Compound, Symmetry, Theory, Remark, Mean Ge–neighbor distance (3 nearest neighbors) [Å]
Ba4Zn4SiGePb2, Imm2, DFT (r2SCAN), -, 2.681
rubidium germyl (RbGeH3), P21/m, hybrid DFT (HSE06), doubtful: two programs disagree under PBEsol, 1.607